DFT results

We ran r2SCAN with HSE06 band edges on Pm_Mg in MgHf2O5 (Cmcm) (optimal growth conditions for forming the defect) and found that its E_form (EF at midgap) is -0.42 eV.
We ran r2SCAN with HSE06 band edges on Si_N in Sc2(CN2)3 (scandium carbodiimide) (R-3c) (in equilibrium with the host's decomposition products) (remark: further charges may be stable) and found that its E_form (EF at midgap) is 7.07 eV.
We ran r2SCAN with HSE06 band edges on La on Ca's site in rock-salt CaS (Fm-3m) (in the growth that favours it most) and found that its E_form (EF at midgap) is -0.81 eV.
We ran r2SCAN+rVV10 with HSE06 band edges on Vac_Zn in ZnIn2Te3Se (P1) (optimal growth conditions for forming the defect) (remark: further charges may be stable) and found that its E_form (EF at midgap) is 0.89 eV.
When H_i in BaTi5O11 (barium pentatitanate) (P21/c) (optimal growth conditions for forming the defect) is calculated with r2SCAN with HSE06 band edges (remark: further charges may be stable), the E_form (EF at midgap) is -0.35 eV.
We ran r2SCAN+rVV10 with HSE06 band edges on Se_Cd in ordered Mg0.25Cd0.75Se (P-43m) (optimal growth conditions for forming the defect) and found that its E_form (EF at midgap) is 1.71 eV.
When O_Te in BiGeTe3 (P-31m) (optimal growth conditions for forming the defect) is calculated with r2SCAN+rVV10 with HSE06 band edges (remark: further charges may be stable), the E_form (EF at midgap) is 1.54 eV.
When Se on Bi's site in Bi2O2Se (C2/c) (in the growth that favours it most) is calculated with r2SCAN+rVV10 with HSE06 band edges, the E_form (EF at midgap) is 1.27 eV.
We ran r2SCAN with HSE06 band edges on Vac_S in BaAgScS3 (Pnma) (4c site (0.11, 0.25, 0.86), most favorable growth conditions for this defect) (remark: further charges may be stable) and found that its E_form (EF at midgap) is 1.66 eV.
We ran r2SCAN with HSE06 band edges on Mg_Ga in AgCd2GaS4 (Pmn21) (optimal growth conditions for forming the defect) and found that its E_form (EF at midgap) is 0.54 eV.
When H_i in Mg3(BO3)2 (magnesium orthoborate) (Pnnm) (optimal growth conditions for forming the defect) is calculated with r2SCAN with HSE06 band edges, the E_form (EF at midgap) is 2.00 eV.
When Vac_Zn in Zn4O(AsO4)2 (P21/c) (Wyckoff position 4e (0.29, 0.74, 0.96), at the chemical potential limit most favorable to the defect) is calculated with r2SCAN with HSE06 band edges, the E_form (EF at midgap) is 2.88 eV.
When Nd_Bi in BaBiSbO6 (P-31c) (in equilibrium with the host's decomposition products) is calculated with r2SCAN with HSE06 band edges, the E_form (EF at midgap) is 3.83 eV.
When As_P in Au3SnP7 (P21/m) (Wyckoff position 2e (0.26, 0.25, 0.71), at the chemical potential limit most favorable to the defect) is calculated with r2SCAN with HSE06 band edges, the E_form (EF at midgap) is 0.14 eV.
When Vac_In in InAsS3 (Pnma) (optimal growth conditions for forming the defect) is calculated with r2SCAN+rVV10 with HSE06 band edges (remark: further charges may be stable), the E_form (EF at midgap) is 1.21 eV.
When Al on Zn's site in Zn3SeS2 (Cc) (site 4a at 0 0.08 0, in the growth that favours it most) is calculated with r2SCAN with HSE06 band edges, the E_form (EF at midgap) is -0.21 eV.
We ran r2SCAN with HSE06 band edges on Ta vacancy in Ta2RuPtSn2 (I-42d) (in the growth that favours it most) and found that its E_form (EF at midgap) is 2.86 eV.
When C_N in Zn2GaO2N (Cmc21) (in equilibrium with the host's decomposition products) is calculated with r2SCAN with HSE06 band edges, the E_form (EF at midgap) is 2.85 eV.
When Ga vacancy in GaAl7O12 (R-3) (in the growth that favours it most) is calculated with r2SCAN with HSE06 band edges, the E_form (EF at midgap) is 1.59 eV.
We ran r2SCAN with HSE06 band edges on S on F's site in MgGaF5 (C2221) (site 4a at 0.66 0 0, in the growth that favours it most) (remark: further charges may be stable) and found that its E_form (EF at midgap) is 2.24 eV.
We ran r2SCAN with HSE06 band edges on Zn_Ga in MgScGaO4 (Imma) (optimal growth conditions for forming the defect) (remark: further charges may be stable) and found that its E_form (EF at midgap) is 0.36 eV.
When Vac_Se in AgCdInSe3 (Cm) (Wyckoff 2a (0.5, 0, 0.25), at the chemical potential limit that most favors the defect) is calculated with r2SCAN+rVV10 with HSE06 band edges, the E_form (EF at midgap) is 1.46 eV.
When O_S in BiAl2S4 (P4/nnc) (optimal growth conditions for forming the defect) is calculated with r2SCAN with HSE06 band edges (remark: further charges may be stable), the E_form (EF at midgap) is 1.12 eV.
We ran r2SCAN with HSE06 band edges on Cl on S's site in Ag2TeS3 (Cc) (site 4a at 0.26 0.46 0.68, in the growth that favours it most) and found that its E_form (EF at midgap) is 0.75 eV.
We ran r2SCAN with HSE06 band edges on N_O in ordered In0.25Ga1.75O3 (P-1) (2i site at (0.46, 0.19, 0.97), under the growth conditions most favorable for the defect) and found that its E_form (EF at midgap) is 2.77 eV.
When N on Se's site in WMoSe2S2 (P-6m2) (in the growth that favours it most) is calculated with r2SCAN+rVV10 with HSE06 band edges, the E_form (EF at midgap) is 1.23 eV.
When N_Se in Cu2Al2Se3S (C2) (4c site (0.25, 0.73, 0.75), most favorable growth conditions for this defect) is calculated with r2SCAN with HSE06 band edges (remark: further charges may be stable), the E_form (EF at midgap) is 1.50 eV.
We ran r2SCAN+rVV10 with HSE06 band edges on La_Ba in BaGaAlTe4 (P4/nbm) (optimal growth conditions for forming the defect) and found that its E_form (EF at midgap) is 0.11 eV.
We ran r2SCAN with HSE06 band edges on Ge_As in CaGa2As2 (R-3m) (optimal growth conditions for forming the defect) (remark: Its formation energy is below zero at every Fermi level, so either the crystal takes up this defect in bulk, or a competing phase that would limit it isn't listed) and found that its E_form (EF at midgap) is -0.38 eV.
When Al_C in B4C (boron carbide) (Cm) (Wyckoff 2a (0.82, 0, 0.7), at the chemical potential limit that most favors the defect) is calculated with r2SCAN with HSE06 band edges, the E_form (EF at midgap) is 2.33 eV.
When N_O in scheelite strontium tungstate (optimal growth conditions for forming the defect) is calculated with r2SCAN with HSE06 band edges (remark: further charges may be stable), the E_form (EF at midgap) is 2.11 eV.
When H_i in YCoO3 (yttrium cobaltite) (Pnma) (in equilibrium with the host's decomposition products) is calculated with r2SCAN with HSE06 band edges (remark: further charges may be stable), the E_form (EF at midgap) is 0.97 eV.